interstitial hydrogen near the SiO2/Si(111) heterointerface, depth of 0.8 Å in amorphous SiO2 from interface 2, 1 O neighbor(s) in charge state +1, 1 Si neighbor(s) in charge state -1
functional: TASK
remark: one site in one model; shallow levels aren't counted; its rebonding leaves an atom further out short of a bond
stable defect charge at EF − EV = 0, with EV that of Si: 1 e
q at EF = E_CBM of Si: -1 e